First-principles data

* clean (0001) surface of cobalt, surface Co atom (bonded to 9 Co, and to Cl of the adsorbate; 0.1 Å above the adsorbate-free surface's top heavy atom; one of 5 alike) beside the adsorbed product of the step TiCl4 → TiCl3* + Cl*, coverage 1.19 per nm²: PBEsol ΔSCF on r2SCAN+rVV10 geometries (remark: its lab check passed, but had no case like this; its calibration, in a metal, may not carry over; the product may have lower forms; about the mean of a spin-split line) core-level Co 2p3/2 binding energy (from the Fermi level, calibrated to one measured line) 778.14 eV